First-principles data

| Formula | Symmetry | Case | Theory | Result |
|---|---|---|---|---|
| ordered In$_{0.5}$Ga$_{0.5}$As$_{0.5}$Sb$_{0.5}$ | P222$_1$, no. 17 | (110) facet, 13.0 Å film | HSE12+SOC | electron affinity 3.83 eV |
| GaAl7As4Sb4 | R3m | neutral Ga-on-Al antisite (site 6 of 7), 48-atom cell | r2SCAN meta-GGA | computed widest gap in the density of states around E$_F$ 0.848 eV; computed HOMO-LUMO gap 0.848 eV |